Computed values

[PET-OMat-S (machine-learned potential)] Ga₆N₅As in P31m, no. 157: minimum optical phonon frequency ω_min at the Γ point (imaginary modes negative) = 112.8 cm⁻¹, mean phonon thermal conductivity κph at a temperature of 300 K = 38.25 W/(m K), lattice thermal conductivity perpendicular to the c axis at 300 K = 36.49 W/(m K), lattice thermal conductivity in the c direction at 300 K = 41.76 W/(m K), average lattice thermal conductivity of the isotopically pure crystal at 300 K = 39.98 W/(m K)
[HISS] Y₂ZnPt₃ in R3̄m, no. 166: theoretical band gap Eg = 0.00 eV
[Stillinger-Weber (force field)] ZnHg₃SSe₂Te in Pmm2, no. 25: shear sound speed (polycrystalline) = 1.646 km s⁻¹, θD^el = 183.5 K
[PBEsol] Sr₂AlAsO₆ in Fm3̄m, no. 225, -1% uniaxial strain along [111] (remark: without LO-TO splitting): highest Γ-point phonon frequency = 798 cm⁻¹